r2SCAN+rVV10 predicts that a (001)-oriented freestanding β-Ga$_2$O$_3$ (C2/m) film 6 cation layers thick (indexed on a 12.2 × 3.0 × 5.8 Å cell, at +2% biaxial strain, bare) (remark: not checked against measurements) has an in-plane stress along the cell's 3.10 Å edge (of the equally strained bulk crystal, positive if tensile) of 8.29 GPa, an in-plane stress perpendicular to the cell's 3.10 Å edge (of the equally strained bulk crystal, positive if tensile) of 5.57 GPa, an in-plane shear stress magnitude along the cell's 3.10 Å edge (of the equally strained bulk crystal) of 0.00 GPa, a surface stress along the cell's 3.10 Å edge (positive if tensile) of -7.62 N/m, a surface stress perpendicular to the cell's 3.10 Å edge (positive if tensile) of -0.57 N/m and a magnitude of the shear surface stress along the cell's 3.10 Å edge of 0.02 N/m.